We ran HSE06 on a Si dangling bond (backed by three O) with added F near the interface of SiO2 on Si(001) (model 4) (3.3 Å into the amorphous SiO2 from interface 1) (remark: one site in one model; the site was built around H, so may be tight; a lower structure may be missing; not checked against measurements) and found that its binding energy (positive if bound) relative to interstitial F 6.4 Å into the amorphous SiO2 (Fermi level at the CBM of Si) is 3.70 eV.